Compound & Space group & Case & Theory & Remark & Result \\
\hline
Si-O bond breaking by H2O in the water-solvated Si(OSiH3)F2-OSiH3 cluster model of SiO2 & - & 2 additional explicit water molecules, pure water, associative mechanism & LC-ωPBE-D3(BJ)/SMD//B3LYP-D4 & this method missed its lab check; in ωB97M-V/SMD it lies below a neighboring minimum, so is no barrier from that side & TS3 free energy referenced to the free reactants (H transfer, 25 °C) 44.4 kJ/mol; ΔG_TS4 relative to the sum of the isolated reactants (Si-O scission, T = 25 °C) 50.0 kJ/mol \\
aqueous conversion of [Cd(C6H6O7)(H2O)3] (distorted octahedral, singlet, ligand bound by 1 alcohol OH and 2 carboxyl O, protonated at carboxyl O and coordinated alcohol O) to [Cd(C6H6O7)(H2O)5] (octahedral, singlet, ligand bound by 1 carboxyl O, protonated at alcohol O and carboxyl O) & - & balanced by liquid water; ligand, in any protonation state: citrate & r2SCAN-D4/SMD//B3LYP-D4 with no outer waters & not checked against measurements & standard Gibbs free energy change at 25 °C 12.1 kJ/mol \\
a free-standing (100) film of 6 cation layers cut from polar orthorhombic (Pca21) Hf0.5Zr0.5O2 & - & polar axis c, Hf and Zr in alternate planes, 1×2 cell, bare, doped with 1 N for O and 1 F for O per 51 Å² cell, dopants in the middle layers & r2SCAN+rVV10 & not checked against measurements; the doped film is only metastable & mean doping-induced bond-vector change in cation layer 1 from the face with the higher pre-doping vacuum level 0.04 angstrom; mean doping-induced bond-vector change in cation layer 2 from the face with the higher pre-doping vacuum level 0.07 angstrom; mean doping-induced bond-vector change in cation layer 3 from the face with the higher pre-doping vacuum level 0.13 angstrom; mean doping-induced bond-vector change in cation layer 4 from the face with the higher pre-doping vacuum level 0.06 angstrom; mean doping-induced bond-vector change in cation layer 5 from the face with the higher pre-doping vacuum level 0.03 angstrom; mean doping-induced bond-vector change in cation layer 6 from the face with the higher pre-doping vacuum level 0.02 angstrom \\
neutral aqueous hydrolysis of Si(SiH3)3-H (a molecular model of silicon) at the Si–H bond & - & direct mechanism in pure water, no adduct, 2 extra explicit H2O & DLPNO-CCSD(T)/CBS//B3LYP-D4 plus ωB97M-V/SMD solvation & this method missed its lab check; the change with temperature is unreliable & log10 of the Eyring rate constant per bond (s⁻¹) in pure water at 80 °C -14.1; log10 of the Eyring rate constant per bond (s⁻¹) in pure water at 160 °C -10.8 \\
GaN & - & complex of a Ga vacancy and a S dopant on a N site (V_Ga–S_N), charge 0, spin 1, about C1 symmetry, nucleus: Ga with 4 N at 1.93 to 1.95 Å, 1.93 Å from the atom with the most spin & HSE06 hybrid DFT & the isotropic part lacks core polarization & ⁶⁹Ga isotropic hyperfine coupling -52.4 MHz; ⁶⁹Ga anisotropic hyperfine parameter b (A∥ = a + 2b) 0.53 MHz \\
H_i defect in amorphous In-Hf-Zn oxide, cation ratio In:Hf:Zn = 3:1:2 & - & simulation cell of 145 atoms, sample ID 2 & HSE06 + transition-state theory with r2SCAN prefactors & a learned potential made the glass; the activation energy is too high, to judge by measurements on In-Ga-Zn oxides & activation energy of diffusion for the defect in the +1 charge state, 100–400 °C 1.18 eV; log10 of the diffusion pre-exponential factor D_0 in cm²/s, charge state +1, 100 to 400 °C -0.6 \\
a-HfO2-coated a-In3GaZn2O8 & - & O atom (bonded to 2 Hf at 2.03 to 2.04 Å and 1 Zn at 2.07 Å; 2.4 Å from the defect's centre; 1.5 Å into the amorphous HfO2 from the interface) at an O vacancy with added NH (charge 0; 0.1 Å into the amorphous In3GaZn2O8 from the interface) in a stack & PBEsol ΔSCF on HSE06 geometries & atoms' shifts narrowly missed their lab check; one small model of the interface; a lower structure may be missing & O 1s BE shift (reference: mean peak position inside the amorphous HfO2, defect absent) -0.76 eV; O 1s initial-state shift with respect to the average binding energy in the interior of the amorphous HfO2 without the defect -0.63 eV; final-state term in ΔE_B(O 1s), taking the interior mean of the defect-free amorphous HfO2 as zero -0.13 eV \\
layer of SiO2 on top of Si3N4 & - & Si dangling bond (backed by three N) with Sb in place of the Si (charge 0; 6.6 Å into the amorphous Si3N4 from the interface; nearest its centre are Sb at 0.0 Å, N at 2.1 Å and N at 2.1 Å) in a stack & PBEsol on HSE06 geometries & atoms' shifts narrowly missed their lab check; one small model of the interface & defect-induced initial-state N 1s binding-energy shift for one atom 2.1 Å from the defect center (lower-valued of 2 site types at that distance) -0.16 eV; defect-induced chemical shift of the nitrogen 1s binding energy (initial state, one atom, higher-valued of 2 environments at 2.1 Å from the defect centre) -0.06 eV; defect-induced initial-state N 1s core-level shift for one atom 2.2 Å from the defect center -0.13 eV; defect-induced initial-state N 1s core-level shift for one atom 2.6 Å from the defect center 0.40 eV; defect-induced initial-state N 1s core-level shift for one atom 2.7 Å from the defect center 0.25 eV; defect-induced initial-state Si 2p binding-energy shift for one atom 2.9 Å from the defect center (lower-valued of 2 site types at that distance) -0.16 eV \\
organosilicate glass (SiCOH) with CH3/Si = 1 (Si22C22O33H66 model) & - & reaction Si-CH3 + HBr → Si-Br + CH4 of one molecule with one Si-CH3 bond, site selected as typical, Si–C distance 1.84 Å, first shell of 3 O and 1 C for the attacked Si, 3 H and 1 Si for the leaving C, Si–C–neighbor angles 109°, 112°, 112° & r2SCAN+rVV10 & barely checked against measurements; the glass is a bond-switching model; probably about 0.2 eV too low, to judge by coupled cluster on molecules & transition state energy E_TS (referenced to the free gas and pristine glass) 1.48 eV; transition-state energy above the molecule's lowest state beside the bond 1.96 eV \\
PtAl2 & Fm-3m, No. 225 & freestanding 1.08-nm-thick (100)-oriented thin film, thickness 7 atomic layers, two Al-terminated surfaces, T = 300 K, I ∥ [011] & PBEsol on rescaled r2SCAN geometries & not checked against measurements & Sharvin conductance per unit width with E_F shifted by -0.2 eV 10.3 G₀/nm; Sharvin conductance per unit width with E_F shifted by -0.1 eV 10.4 G₀/nm; Sharvin conductance per unit width with E_F shifted by +0.1 eV 8.91 G₀/nm; Sharvin conductance per unit width with E_F shifted by +0.2 eV 9.64 G₀/nm \\
Ge & - & complex of a N substitutional and an In substitutional (N_Ge–In_Ge), at the measured lattice, charge -1, spin 1/2, about C3v symmetry, nucleus: Ge with 4 Ge at 2.45 to 2.48 Å, 4.21 Å from the atom with the most spin, mean of 6 alike & HSE06 hybrid DFT & the cell is far too small for this state; sensitive to the k-mesh; rough, as it's sensitive to the k-mesh; the isotropic part lacks core polarization & ⁷³Ge A-tensor principal component with the smallest absolute value -21.6 MHz; principal HFCC A(⁷³Ge), intermediate in magnitude -22.0 MHz; principal component of A(⁷³Ge) with the largest absolute value -23.7 MHz \\
180° domain wall on (100) in polar orthorhombic (Pca21) Hf0.5Zr0.5O2 & - & with the tetragonal pattern kept and the polar layers shifted by half a cell, cations ordered in planes that alternate along c, at -1% biaxial strain across the polar axis & LDA on r2SCAN+rVV10 geometries & not checked against measurements & areal energy barrier for the whole domain wall to move by one step, oxygen not leaving its cation tetrahedron 2.8 mJ/m² \\
Li-Al codoped zincblende ZnO with 4.17% and 4.17% of the cations replaced, respectively & - & σ = 0, single SQS configuration, Zn44Li2Al2O48 & r2SCAN+rVV10 & - & effective CN of O 3.9; mean bond length of oxygen atoms 1.951 angstrom \\
wurtzite AlN & P63mc & Be on Al's site next to a vacancy of N, in its lowest form at each charge & DD-r2SCAN & not checked against measurements & lowest eigenvalue of the elastic dipole tensor in charge state +1, with the Fermi level at the VBM (positive for lattice expansion) -6.7 eV; middle eigenvalue of the elastic dipole tensor, charge state +1, E_F at the valence band maximum (positive for lattice expansion) -1.9 eV; P_max(q = +1, E_F = E_VBM), largest eigenvalue of the elastic dipole tensor (positive = expansion) 3.4 eV \\
decomposition of adsorbed Ru(CH3)Cl(CO)3 to adsorbed RuCl(CO)3 and adsorbed CH3 on Al/Ru-terminated RuAl(110) & - & - & rev-vdW-DF2 & - & d_TS(Ru-C), breaking bond 2.53 angstrom; magnitude of the imaginary vibrational wavenumber at the saddle point, slab kept rigid 67 1/cm; net adsorbate charge at the transition state from Bader analysis -2.00 e; ZPE correction to E_a,fwd -0.09 eV \\
a-In-Zn-O (cation ratio In:Zn = 2:1) & - & O atom (bonded to 4 In; 3.78 Å from the defect) (the lower in coupling of 2 such) at interstitial H (charge -1; as a hydroxyl; nearest metals In at 2.4 Å, In at 2.7 Å, In at 2.7 Å, In at 2.8 Å and Zn at 2.8 Å) & r2SCAN meta-GGA & such values missed their lab check; a learned potential made the glass; the structure isn't a minimum in HSE06; it may ionize in a larger cell; metals trap two of the electrons, and in HSE06 such forms are almost never as stable as charge +1 & nuclear quadrupole coupling constant C_Q of ¹⁷O -1.53 MHz; EFG asymmetry parameter η 0.81 \\
cation-codoped polar orthorhombic HfO2 containing Y (6.25% of cation sites) and W (3.12% of cation sites) & - & unstressed, a single quasi-random Hf29Y2WO64 supercell, uniform P reversal in which polar and spacer layers trade places & GGA-PBEsol & not checked against measurements & energy difference between the reversed and initial states at fixed dopant positions 0.7 meV per formula unit; c-axis spontaneous polarization, half the polarization change on switching 53.6 μC/cm² \\
a-In–Ga–Zn–O with cation ratio In:Ga:Zn = 2:1:3 & - & O atom (neighbours Zn at 1.98 Å (which has 4 O), Zn at 2.00 Å (5 O), Zn at 2.08 Å (4 O), In at 2.18 Å (5 O); 2.71 Å from the defect) at an O vacancy (charge +2; the missing O was bonded to 2 In and 1 Zn; nearest metals Zn at 2.3 Å, In at 2.3 Å, In at 2.8 Å, In at 3.1 Å and In at 3.2 Å), broadening width 1 eV, energies corrected to reproduce the experimental peak in ZnO & LAK with a full core hole on r2SCAN geometries & such values missed their lab check; a learned potential made the glass & O K-edge absorption onset at a cross section of 0.25 Mb 531.35 eV; E_centroid (O K-edge XAS, 528–548 eV) 538.44 eV; O K-edge XANES peak energy (peak 1 of 3) 534.3 eV; O K-edge absorption peak energy (2nd of 3 peaks) 540.1 eV; energy of the 3rd of 3 peaks in the O K-edge XAS spectrum 544.6 eV \\
the reactant complex of the gas-phase ligand exchange MoF5 + SiH2Cl2 → MoHF4 + SiHCl2F & - & doublet & r2SCAN-D4//ωB97X-D3(BJ) & not checked against measurements & ΔH_298 with respect to the isolated reactants -32.0 kJ/mol \\
La on Ti's site in amorphous TiSi & - & mean over sites & RPBE on r2SCAN geometries & not checked against measurements; a learned potential made the glass & substitution energy relative to bulk La and bulk Ti 1.37 eV \\
beta-Ga2O3 & - & complex of a Ga vacancy and a S dopant on an O site (V_Ga–S_O), Ga site of CN 4 (mean Ga–O 1.84 Å) plus O site of CN 4 (mean O–Ga 2.01 Å), net spin 1 μB at charge +2, 0 μB at charge +1, metastable at charges +2 and +1 & HSE06 hybrid DFT & it has rearranged away from the named sites; one charge is never the lowest (negative U); the same atoms are lower as another defect; such values missed their lab check & relaxation energy in charge state +2, from the equilibrium geometry of charge state +1 1.19 eV; HR factor, q = +2, starting at the q = +1 geometry 32; ħΩ (charge +2, +2/+1 configuration coordinate) 32 meV; relaxation energy in charge state +1, from the equilibrium geometry of charge state +2 1.35 eV; HR factor, q = +1, starting at the q = +2 geometry 33; ħΩ (charge +1, +2/+1 configuration coordinate) 35 meV \\
a-In-Zn-O (cation ratio In:Zn = 5:1) & - & O atom (neighbours In at 2.05 Å (which has 5 O), In at 2.11 Å (6 O), In at 2.12 Å (6 O)), pristine, quenched model 1, 1 eV broadening, energies calibrated against the measured ZnO peak & LAK with a full core hole on r2SCAN geometries & not checked against measurements; a learned potential made the glass & O K-edge XANES peak height (absolute cross section, peak 1 of 2) 0.81 Mb; cross section at the 2nd of 2 maxima in the O K-edge NEXAFS 0.77 Mb \\
adsorbate-free Pd(111) surface & - & ordered monolayer of the thiol C6H6S (R-SH → RS* + ½ H2, R = phenyl), 4.36 molecules/nm², 2 per cell & rev-vdW-DF2 & this kind of calculation missed its lab check; r2SCAN+rVV10's magnetism here may be an artefact; such changes were mostly too negative & WF shift vs. uncoated substrate -1.87 eV \\
(110)-oriented CuCl surface & - & ligand transfer Cl* + Al(CH3)3 → CH3* + AlCl(CH3)2, which hands CH3 to a top Cu atom (originally bonded to 3 Cl), 1.60 nm² supercell & HSE06-D3(BJ)//r2SCAN+rVV10 & r2SCAN+rVV10 missed its lab check on barriers; no saddle was found; the product has a lower form; the whole slab distorted, so it may not be the real surface & activation barrier relative to the adsorbed state 1.93 eV \\
bare (010) surface of NiSi (space group Pnma, b < a and b < c) & - & C atom (bonded to H, 2 C and Hf; one of 5 alike) of intact adsorbed HfCp(NMe2)3, adsorbed at a surface density of 0.44 × 10¹⁴ per cm² & PBEsol ΔSCF on r2SCAN+rVV10 geometries & not checked against measurements; the thin slab distorts; the surface is metastable, as it has a lower form; a charge-transfer final state, so the main line may lie higher & core-level C 1s binding-energy shift (relative to C bonded to H, 2 C and Hf in gaseous HfCp(NMe2)3, after adding the adsorbate-free surface's work function) 0.04 eV \\
Si2CN4 & Aea2, No. 41 & Mo dopant on a C site (Mo_C) & G0W0 from r2SCAN + r2SCAN relaxation energies & less sure for a partly filled d or f shell; an unsure finite-size correction; the carriers may be the host's own; a charge may not be stable; the host's gap may be too narrow; not converged with the cell's size; not checked against measurements & (2−/3−) level relative to the valence band maximum 5.63 eV \\
amorphous indium gallium oxide (1:5 In:Ga) with one O replaced by Cl & - & - & HSE06 hybrid DFT & a learned potential made the glass; not checked against measurements & standard deviation over sites of the reaction energy for filling the O vacancy from ½Cl2 (charge 0 when empty, +1 when filled, Fermi level at the CBM) 0.45 eV \\
a-In-Ga-O (cation ratio In:Ga = 1:2) & - & O atom (bonded to 1 In and 2 Ga; 2.61 Å from the defect) at interstitial H (charge +1; as a hydroxyl; nearest metals Ga at 2.3 Å, In at 2.6 Å, In at 2.6 Å, Ga at 2.7 Å and Ga at 2.7 Å) & r2SCAN meta-GGA & not checked against measurements; a learned potential made the glass; without the cell's charged background, about 0.2 eV higher per unit of positive charge; with the core hole its sign may differ & initial-state oxygen 1s core-electron binding energy minus its mean value in the film without defects -0.02 eV; O 1s binding energy shift in the initial-state approximation, relative to the same atom without the defect 0.05 eV \\
hydroxylated α-Al2O3(0001) slab carrying 15.3 bridging OH groups per square nanometre & - & reaction O-H* + O-Al(OiPr)2* → (O)2Al(OiPr)* + iPrOH (later ligand exchange; following O-H* + Al(OiPr)3 → O-Al(OiPr)2* + iPrOH; the grafted Al is bonded to one O and two OH of the surface), cell area 1.37 nm² & r2SCAN+rVV10 & charges from the smooth valence density & atoms-in-molecules (Bader) charge on the reacting hydrogen in the activated complex 0.63 e; atoms-in-molecules (Bader) charge on the reacting aluminum in the activated complex 2.50 e \\
hydrogen interstitial (H_i) in amorphous In-Mg oxide with In:Mg = 5:1 & - & site-averaged value & HISS + transition-state theory with r2SCAN prefactors & a learned potential made the glass; not checked against measurements; leaves out hops that are too fast for the theory, which lowers the mean & common logarithm of the proton jump frequency in s⁻¹ from one O to another over the lowest barrier, charge state +1, at 400 °C 8.4 \\
cleavage of an isolated Cr(C6H6)⁺ ion into C6H6⁺ and a neutral chromium atom & - & - & ωB97M-V//ωB97X-D3(BJ) & not checked against measurements; unsure, as CCSD(T) disagrees & energy change on dissociation at 0 K 4.12 eV \\
m-Hf0.5Zr0.5O2 (space group P21/c) with substitutional Sc at 3.12% of cation sites and H at 1.56% of anion sites & - & σ = 0, single SQS configuration, Zr16Hf15ScO63H & HSE06 hybrid DFT & not checked against measurements & tr(ε_∞)/3 4.39 \\